formula  space group  system  method  remark  result
the Σ5 (430)/(100)[001] asymmetric tilt grain boundary in bcc W  -  -  PBEsol + Landauer transport  the same calculation in r2SCAN missed its lab check  specific resistance 1.31 fΩ m²; mean electron reflection probability (incident from the (430) grain) 53.5 %; mean electron reflection probability (incident from the (100) grain) 56.6 %; Landauer conductance per area 0.4191 ×10¹⁵ S/m²
monoclinic HfO2  P21/c  Sn on Hf's site next to interstitial N, charge +3, C1 symmetry, local vibrational mode: the 2nd highest of 2  r2SCAN meta-GGA  its lab check passed, but had no case like this; the structure may be metastable in r2SCAN; may lie within the host's longitudinal optical band  harmonic wavenumber 868 cm-1; harmonic wavenumber (96-site cell, one k-point) 870 cm-1; harmonic wavenumber (¹⁵N in place of ¹⁴N at the defect's N) 853 cm-1; harmonic wavenumber (¹⁸O in place of ¹⁶O at an O 1.39 Å from the defect's N) 859 cm-1
hydrogenated a-SiCN containing 39 atom % H (Si$_{36}$N$_{22}$C$_{28}$H$_{54}$ supercell)  -  one CH4 molecule  transition-state theory on r2SCAN+rVV10  not checked against measurements; the glass is a bond-switching model; uncertain by an order of magnitude or more; a real film may be far more permeable; in some cells one of the path's saddles is unconfirmed, so the barrier may be too low  log10 of the permeability in mol/(m s Pa) (dilute gas, 25 °C, median over 5 cells) -28.7; log10 of the permeability in mol/(m s Pa) (dilute gas, 200 °C, median over 5 cells) -23.7; log10 of the permeability in mol/(m s Pa) (dilute gas, 400 °C, median over 5 cells) -21.2
the asymmetric 45° grain boundary (-3 0 -1)/(5 -3 4) in C11b WSi2  -  -  PBEsol with spin–orbit coupling + Landauer transport  the same calculation in r2SCAN missed its lab check on pure metals' clean boundaries; sensitive to the cell, as the crystal has few channels; a form of nearly equal energy has another resistance  specific resistance 22.3 fΩ m²; mean electron reflection probability (incident from the (-3 0 -1) grain) 75.0 %; mean electron reflection probability (incident from the (5 -3 4) grain) 76.4 %; Landauer conductance per area 0.03394 ×10¹⁵ S/m²